DFT results

Ni17CuSn4TeSe3 (P4mm)
functional: r²SCAN
remark: the magnetic order is undecided
magnetic moment per atom: 0.03 μB per atom

Cs$_5$Mo$_4$AsO$_{16}$ (P$\bar{1}$, #2), NM calculation
functional: r²SCAN
heat of formation: -2.14 eV atom⁻¹

Mg2Sn3O8 (P63mc)
functional: r²SCAN
cell volume per atom: 12.1 Å3/atom

Zr$_2$Fe$_3$Ni (P1, #1)
functional: r²SCAN
heat of formation: -0.22 eV atom⁻¹